Calculated properties

1. TaMn3Ni12 (space group P4/mmm): DFT (r2SCAN) (remark: the magnetic order is undecided) magnetic moment 1.02 μ_B/atom